First-principles data

At the LDA+U level, the (001) surface of KMnO4 [Pnma] (3.7 Å film) shows a calculated band gap Eg of 2.5 eV.